Computed values

Task: estimate the r²SCAN result for a substitutional Ag impurity at the Nb site (AgNb) in NbSi2 (P6_222).
Answer: Ag Bader charge -0.18 e, atomic magnetic moment of silver 0 μB, trace of the relaxation volume tensor 2.6 Å3, minimum Ag-Si distance 2.66 Å and minimum Ag-Nb distance 3.24 Å

Q: What does r²SCAN give for an In atom (bonded to 5 O at 2.04 to 2.19 Å) in amorphous InGaZnO_x (In/Ga/Zn molar ratio 2/1/2) (quenched structure 7, no defects) (remark: such values missed their lab check, which had only other elements; a learned potential made the glass)?
A: The ¹¹⁵In quadrupole coupling C_Q (eQV_zz/h) is 187 MHz and the quadrupole asymmetry parameter η is 0.89.

Task: estimate the harmonic transition-state theory on RPBE//rev-vdW-DF2 result for Si2H6* → SiH3SiH2* + H* on the Si-terminated tetragonal MoSi2(112) surface with 9.7 CO/nm² preadsorbed (surface cell area 1.24 nm²) (remark: the layer has a lower arrangement that the search missed; the surface itself rearranges; the layer rearranges into a higher form than its reference, and a lower one may exist; may include a further rebuilding of the surface; a lower path may have been missed; any barrier to entering the layer is left out).
Answer: log10 of the reactive sticking coefficient at 300 °C, neglecting site blocking by the layer -30.1

Q: What does HISS give for substitutional N on an O site near the amorphous HfO2/amorphous InGa3Zn2O8 interface (site in the amorphous HfO2 film, 5.5 Å off interface 1, CN = 4 (Hf)) (remark: one site in one model; includes a wider rearrangement of the stack; the same calculation in HSE06 missed its lab check)?
A: The effective correlation energy U_eff at charge state +2 is 0.91 eV, the effective correlation energy U_eff at charge state +1 is -0.70 eV and the effective correlation energy U_eff at charge state 0 is 0.22 eV.

Q: What does rev-vdW-DF2 give for the reaction Rh(hfac)(CO)2* → Rh(hfac)(CO)* + CO* on Rh(211) precovered with 5.6 NH per nm² (1.78 nm² cell, hfac: hexafluoroacetylacetonate) (remark: this method missed its lab check on clean surfaces' barriers)?
A: The energy barrier for the surface reaction from the adsorbed initial state is 0.10 eV and the transition-state energy referenced to the vapour-phase reactant is -2.50 eV.

Q: What does r²SCAN give for an O atom (bonded to 1 Ga and 3 Zn; 3.18 Å from the defect) at an O vacancy (charge 0; the missing O was bonded to 1 Ga and 2 Zn; nearest metals Ga at 1.5 Å, Zn at 1.5 Å, Zn at 2.1 Å, Ga at 3.2 Å and Zn at 3.4 Å) in amorphous ternary oxide containing gallium and zinc in a mole ratio of 1 to 2 (remark: not checked against measurements; a learned potential made the glass; with the core hole its sign may differ)?
A: The O 1s binding energy shift without final-state effects, relative to the O average in the defect-free film is 0.32 eV and the O 1s binding energy shift without final-state effects, relative to the same atom in the absence of the defect is -0.04 eV.

Q: What does LAK with a full core hole on r²SCAN geometries give for an O atom (of a hydroxyl; neighbours Ga at 1.88 Å (which has 4 O), Ga at 1.95 Å (5 O); H at 1.011 Å; 1.01 Å from the defect) at interstitial H (charge +1; as a hydroxyl; nearest metals Ga at 2.3 Å, Ga at 2.5 Å, Ga at 2.5 Å, Ga at 2.9 Å and Zn at 3.0 Å) in amorphous InGaZnO_x (In/Ga/Zn molar ratio 2/3/1) (remark: such values missed their lab check; a learned potential made the glass; includes a lasting rearrangement of the glass)?
A: The oxygen K-edge absorption threshold shift ΔE relative to the same atom in the absence of the defect is 2.14 eV and the O K-edge XAS spectral centroid relative to that of the same atom in the absence of the defect is 1.55 eV.

Q: What does ωB97M-V/SMD//B3LYP-D4 give for the aqueous oxidation of the Si-H bond of Si(SiH3)2F-H (a cluster model of silicon) by peracetic acid with HF (3 further explicit waters, etchant at 1 mol/L, its parts already together, multistep oxidation) (remark: this method missed its lab check)?
A: The electronic complexation energy (reactant complex minus separated reactants) is -31.1 kJ/mol, the electronic energy change from the isolated reactants to the first TS (silicon–oxygen bond formation and hydrogen transfer) is -16.1 kJ/mol, the relative electronic energy of the adduct intermediate (separated reactants set to zero) is -14.8 kJ/mol, the electronic energy of the second transition state relative to the separated reactants (H-O forms, Si-H breaks, O-O breaks and 2 H transfers) is 43.3 kJ/mol and the ΔE_elec of the product complex vs. separated reactants is -484.7 kJ/mol.